Simulation summary

Calculations on an O vacancy with added 2 H near the interface of La-doped HfO2/SiO2 on Si(001) (0.2 Å into the amorphous HfO2 from interface 2, the first interface of SiO2 with HfO2) with HISS (remark: one site in one model; one charge is only metastable; the same calculation in HSE06 missed its lab check) yield an ε(+2/+1) − E_VBM, Si of 2.40 eV.
Calculations on an O vacancy with added N near the interface of SiO2 on Si(001) (model 2) (0.8 Å into the Si from interface 1) with HISS (remark: one site in one model; includes a wider rearrangement of the stack; its depth differs with its charge; the same calculation in HSE06 missed its lab check) yield an ε(+1/0) − E_VBM, Si of 0.71 eV.